Computed values

| crystal | space group | system | method | ionization energy [eV] |
|---|---|---|---|---|
| K2CdSiTe4 | I-42m | (100) surface, 4.2 Å film | EV93 | 4.83 |
| Li$_2$O | #225 | (110) surface, 11.3 Å film | HSE | 5.86 |
| KZrSe2F | P21/m | (010) surface, 3.8 Å film | GGA-PBEsol | 5.98 |
| SnGeSe$_2$ | #11 | atomically thin sheet, 1 layer | TM | 4.62 |
| PtSe$_2$Br$_2$ | #12 | atomically thin sheet, 2 layers | HSE06+D3 | 6.46 |
| KCO$_2$H | #63 | (100) surface, 8.8 Å film | GGA-PBEsol | 6.73 |
| SrCuMnSe$_3$ | #63 | (110) surface, 3.7 Å film | GGA-PBEsol | 4.70 |
| Cd5S4Se | I-4 | (100) surface, 9.3 Å film | HSE | 6.36 |